First-principles data

compound; case; functional; In off-site displacement Δr [Å]
diamond (C); point defect In_{C}, charge -1; DFT (r2SCAN); 0.00